formula & symmetry & case & functional & computed band gap [eV] \\
\hline
AcCd2BiO6 & R3 & R3 order with 62% unlike pairs & HSE06 & 2.04 \\